Computed values

At the LAK on r²SCAN geometries level, β-Ga2O3 (C2/m) with Zr on 2.5% of the Ga sites (9.5×10²⁰ cm⁻³) (periodic array of neutral dopants, site beside 6 O, at the undoped r2SCAN lattice, no spin-orbit coupling) (remark: not checked against measurements) shows a mean position above Ev of the Zr d level in the conduction band of 5.27 eV, a lower edge of the Zr d level in the conduction band relative to the VBM of 4.97 eV, an upper edge of the zirconium d resonance in the conduction band with respect to the valence-band maximum of 5.45 eV, an occupancy of the Zr d level in the conduction band of 0.0 % and a fraction of the conduction-band Zr d level localized on Zr of 69 %. At the LAK on r²SCAN geometries level, zirconium-doped R3m InGaZnO₄ with a dopant concentration of 3.1×10²¹ cm⁻³ (25% of the gallium sites) (layered Ga/Zn ordering, periodically repeated neutral impurities, r2SCAN lattice of the pure host crystal, spin-orbit coupling not included) (remark: not checked against measurements) shows a mean position above Ev of the Zr d level in the conduction band of 5.20 eV, a lower edge of the Zr d level in the conduction band relative to the VBM of 4.79 eV, an upper edge of the zirconium d resonance in the conduction band with respect to the valence-band maximum of 5.70 eV, an occupancy of the Zr d level in the conduction band of 0.0 % and a fraction of the conduction-band Zr d level localized on Zr of 63 %. According to TASK on r²SCAN geometries, zirconium-doped R3m InGaZnO₄ with a dopant concentration of 1.4×10²¹ cm⁻³ (11.1% of the indium sites) (layered Ga/Zn ordering, periodically repeated neutral impurities, r2SCAN lattice of the pure host crystal, spin-orbit coupling not included) (remark: not checked against measurements) has a mean position above Ev of the Zr d level in the conduction band of 5.15 eV, a lower edge of the Zr d level in the conduction band relative to the VBM of 4.67 eV, an upper edge of the zirconium d resonance in the conduction band with respect to the valence-band maximum of 6.01 eV, an occupancy of the Zr d level in the conduction band of 0.0 % and a fraction of the conduction-band Zr d level localized on Zr of 63 %.